{"formula": "BaNi2V2O8", "sg": "R-3", "xc": "r²SCAN+U", "elastic shear modulus [GPa]": 45, "elastic modulus (E) [GPa]": 113}
{"formula": "La3Lu3MoSb2", "sg": "P-62m", "xc": "GGA-PBEsol", "elastic shear modulus [GPa]": 34, "elastic modulus (E) [GPa]": 87}